First-principles data

wurtzite zinc oxide [P6$_{3}$mc], Li replacing Zn neighboring S replacing O, charge 0, spin 1/2, about Cs symmetry, nucleus: Zn with 3 O at 1.94 to 1.95 Å and 1 S at 2.28 Å, 2.28 Å from the atom with the most spin, mean of 2 alike by r2SCAN on HSE06 geometries (remark: this charge is never the stable one; the isotropic part lacks core polarization) → a$_{iso}$(⁶⁷Zn) -12.8 MHz, ⁶⁷Zn anisotropic hyperfine constant b (A∥ = a + 2b) -1.79 MHz